Simulation summary

compound & space group & case & theory & remark & result \\
\hline
alpha-aluminium oxide & - & chromium-for-aluminum substitution, charge +2, spin 1/2, about C1 symmetry, nucleus: O with 3 Al at 1.88 to 2.02 Å and 1 Cr at 1.94 Å, 1.94 Å from the atom with the most spin & DD-PBE0 on HSE06 geometries & - & isotropic ¹⁷O hyperfine coupling a 2.19 MHz; axial ¹⁷O hyperfine coupling b (A∥ = a + 2b) 3.76 MHz; quadrupole coupling eQVzz/h of ¹⁷O -3.62 MHz; net spin on the atom (in its Voronoi cell) -0.009 electrons \\
ferroelectric orthorhombic hafnium dioxide & - & tantalum-strontium pair (Ta_Hf–Sr_Hf), charge 0, spin 1/2, about C1 symmetry, nucleus: O with 1 O at 2.08 Å, 2 Hf at 2.08 Å and 1 Sr at 2.32 Å, with the most spin & PBEsol on HSE06 geometries & this charge is never the stable one; the electron may be partly the host's own & isotropic ¹⁷O hyperfine coupling a -35.3 MHz; axial ¹⁷O hyperfine coupling b (A∥ = a + 2b) -78.5 MHz; quadrupole coupling eQVzz/h of ¹⁷O -7.55 MHz; net spin on the atom (in its Voronoi cell) 0.497 electrons \\
monoclinic ZrO2 & P21/c & Ga on Zr's site, charge +1, spin 1, about C1 symmetry, nucleus: O with 3 Zr at 2.08 to 2.18 Å and 1 O at 2.32 Å, 5.13 Å from the atom with the most spin & PBEsol on HSE06 geometries & a lower, rearranged state exists & isotropic ¹⁷O hyperfine coupling a -13.3 MHz; axial ¹⁷O hyperfine coupling b (A∥ = a + 2b) -20.5 MHz; quadrupole coupling eQVzz/h of ¹⁷O -3.79 MHz; net spin on the atom (in its Voronoi cell) 0.267 electrons \\
ordered Hf0.5Zr0.5O2 & #7 & yttrium-tungsten pair (Y_Hf–W_Hf), polar orthorhombic phase, Hf and Zr in alternate (001) planes, charge -1, spin 1, about C1 symmetry, nucleus: O with 1 W at 2.04 Å, 1 Hf at 2.13 Å and 1 Zr at 2.15 Å, 2.04 Å from the atom with the most spin & r²SCAN on HSE06 geometries & in a test radical the isotropic part was over 25% off the all-electron value & isotropic ¹⁷O hyperfine coupling a -2.19 MHz; axial ¹⁷O hyperfine coupling b (A∥ = a + 2b) 2.07 MHz \\
monoclinic gallia & - & vacancy-vacancy pair (v_O–v_O), charge +1, spin 1/2, on the O site with 3 Ga at a mean 1.91 Å and the O site with 3 Ga at a mean 1.87 Å, about C1 symmetry, nucleus: O with 4 Ga at 1.91 to 2.08 Å, 4.23 Å from the atom with the most spin & HSE06 & this charge is never the stable one & isotropic ¹⁷O hyperfine coupling a -37.6 MHz; axial ¹⁷O hyperfine coupling b (A∥ = a + 2b) -3.66 MHz; quadrupole coupling eQVzz/h of ¹⁷O -2.64 MHz; field-gradient asymmetry η 0.69; net spin on the atom (in its Voronoi cell) 0.028 electrons; net s spin on the atom (in its PAW sphere) 0.004 electrons \\